DFT results

crystal & symmetry & system & functional & remark & formation energy [eV] \\
\hline
In8Se7S & P3m1, No. 156 & neutral selenium vacancy (VSe) (site 7 of 7), 48-atom cell, from the pure elements & LDA & doubtful: it includes the strain energy of another functional's geometry & 2.46 \\
MgGe2I6 & P-1, No. 2 & neutral native magnesium interstitial (Mg_i), 36-atom cell, from the pure elements & HSE06 & doubtful: it includes the strain energy of another functional's geometry & 0.18 \\